DFT results

Within HSE06@PBE, aluminum niobium oxide (AlNbO4) (P-4m2) is found to have a calculated lowest direct bandgap of 4.323 eV.